Simulation summary

bare (100)-oriented silicon surface with asymmetric dimers in a primitive (2×2) pattern, Cl atom (bonded to Mo, and to Si of the surface) of intact adsorbed MoO2Cl2, adsorbed at a surface density of 0.85 × 10¹⁴ per cm² / r2SCAN on r2SCAN+rVV10 geometries (remark: at best metastable, as a reacted form is lower) / Bader charge of Cl (ground state): -0.68 e / Bader charge of Cl (with the core hole, counting its charge): -0.06 e / adsorbate's gain of Bader electrons with the core hole (which overstates the charge transfer): 0.34
hydroxylated hexagonal La2O3(0001) (10.0 OH/nm²), Cl atom (bonded to La of the surface; accepting 3 H bonds from O) of reacted Cl2 (split into 2 × Cl (on La)), adsorbed at a surface density of 0.83 × 10¹⁴ per cm² / r2SCAN on r2SCAN+rVV10 geometries (remark: one of several forms of this termination; the surface is metastable, as it has a lower form; other products may be lower; a little less sure, as it converged slowly) / Bader charge of Cl (with the core hole, counting its charge): 0.02 e / adsorbate's gain of Bader electrons with the core hole (which overstates the charge transfer): 0.19
clean (0001)-oriented α-Al2O3 surface, Cl atom (bonded to Al of the surface; one of 2 alike) of reacted WOCl4 (split into Cl2OW (on Al and O) and 2 × Cl (on Al)), adsorbed at a surface density of 0.73 × 10¹⁴ per cm² / r2SCAN on r2SCAN+rVV10 geometries (remark: other products may be lower) / Bader charge of Cl (ground state): -0.83 e / Bader charge of Cl (with the core hole, counting its charge): 0.02 e / adsorbate's gain of Bader electrons with the core hole (which overstates the charge transfer): 0.14 / range of the initial-state Cl 2p3/2 shifts over the like atoms (highest less lowest): 0.26 eV
clean (110) face of TiO2 in the rutile structure, Cl atom (bonded to Ti of the surface) of reacted MoO2Cl2 (split into ClMoO2 (on O and Ti) and Cl (on Ti)), adsorbed at a surface density of 0.87 × 10¹⁴ per cm² / r2SCAN on r2SCAN+rVV10 geometries (remark: other products may be lower) / Bader charge of Cl (ground state): -0.53 e / Bader charge of Cl (with the core hole, counting its charge): 0.10 e / adsorbate's gain of Bader electrons with the core hole (which overstates the charge transfer): 0.31